First-principles data

HSE06 predicts that GeHf2O6 [No. 21] has a calculated lowest direct bandgap of 6.075 eV.
GGA-PBEsol predicts that CdAl2O4 [R3m] has a volume per atom of 10.9 Å3/atom.